Computed values

| Compound | Symmetry | Case | Functional | Remark | Result |
|---|---|---|---|---|---|
| w-BN | P63mc | - | r²SCAN | - | minimum optical phonon frequency ω$_{min}$ at the Γ point (imaginary modes negative) 485.8 cm^-1 |
| Pb$_{4}$Zn$_{2}$SeTe$_{5}$ | Pm | - | PET-MAD-S 1.6 (machine-learned potential) | - | minimum optical phonon frequency ω$_{min}$ at the Γ point (imaginary modes negative) 10.36 cm^-1 |
| GaAlP$_{2}$ | P3m1 | - | GGA-PBEsol | - | minimum optical phonon frequency ω$_{min}$ at the Γ point (imaginary modes negative) 85.77 cm^-1; average high-frequency dielectric constant 9.447 |
| CaCdF$_{4}$ | P4/mmm | (100)-plane biaxial strain: +0.8% | GGA-PBE | doubtful | minimum optical phonon frequency ω$_{min}$ at the Γ point (imaginary modes negative) 53.55 cm^-1 |
| MgZnSe$_{2}$ | R3m | - | PET-OMat-S+D3(BJ) (machine-learned potential) | - | minimum optical phonon frequency ω$_{min}$ at the Γ point (imaginary modes negative) 49.02 cm^-1 |
| SnGeSi$_{6}$ | P-42m | under 1.5 GPa | GGA-PBE | - | minimum optical phonon frequency ω$_{min}$ at the Γ point (imaginary modes negative) 76.52 cm^-1 |
| AuAgIn | P6$_{3}$/mmc | - | SevenNet-0 (machine-learned potential) | - | minimum optical phonon frequency ω$_{min}$ at the Γ point (imaginary modes negative) -31.83 cm^-1 |
| Al$_{2}$SeS | Pmn2$_{1}$ | - | GGA-PBE | - | minimum optical phonon frequency ω$_{min}$ at the Γ point (imaginary modes negative) 62.50 cm^-1; average high-frequency dielectric constant 6.218 |
| Ti$_{2}$NbCN$_{2}$ | Imm2 | - | PET-OMAD-S (machine-learned potential) | - | minimum optical phonon frequency ω$_{min}$ at the Γ point (imaginary modes negative) 194.7 cm^-1 |
| Mg$_{2}$ZnO$_{3}$ | P-6m2 | - | GGA-PBE | - | minimum optical phonon frequency ω$_{min}$ at the Γ point (imaginary modes negative) 101.6 cm^-1; average high-frequency dielectric constant 3.545; long-wavelength refractive index n$_{∞}$ averaged over polarisation directions 1.883 |
| Mg$_{2}$SSe | P-4m2 | (001)-plane biaxial strain: -2% | GGA-PBEsol | - | minimum optical phonon frequency ω$_{min}$ at the Γ point (imaginary modes negative) 90.31 cm^-1; average high-frequency dielectric constant 4.473; long-wavelength refractive index n$_{∞}$ averaged over polarisation directions 2.115; Δn (n$_{e}$ − n$_{o}$) 0.007 |
| MgAg$_{2}$ | Cmcm | under 4 GPa | MACE-MPA-0 (machine-learned potential) | - | minimum optical phonon frequency ω$_{min}$ at the Γ point (imaginary modes negative) 44.17 cm^-1 |
| SnTe$_{2}$O$_{6}$ | Pa-3 | - | SevenNet-l3i5 (machine-learned potential) | - | minimum optical phonon frequency ω$_{min}$ at the Γ point (imaginary modes negative) -40.90 cm^-1 |
| Y$_{2}$Sc$_{3}$InN$_{6}$ | C2/m | - | PET-OMAD-S+D3(BJ) (machine-learned potential) | - | minimum optical phonon frequency ω$_{min}$ at the Γ point (imaginary modes negative) 126.4 cm^-1 |
| Mo3InTe3 | P63/m | +2% uniaxial strain along [11-20] | PET-OMAD-S (machine-learned potential) | - | minimum optical phonon frequency ω$_{min}$ at the Γ point (imaginary modes negative) 34.46 cm^-1 |
| In$_{2}$TeS | Ima2 | - | PET-OMat-S (machine-learned potential) | - | minimum optical phonon frequency ω$_{min}$ at the Γ point (imaginary modes negative) -32.85 cm^-1 |